crystal & symmetry & method & mean interband ε″ (800–2500 nm) \\
\hline
RuRhPt2 & P4mm & r²SCAN & 115 \\
AlGa7Ca2 & No. 115 & r²SCAN & 19 \\
BiZnTi4 & No. 65 & r²SCAN & 29 \\
Bi8Ni8SI & No. 75 & r²SCAN & 16 \\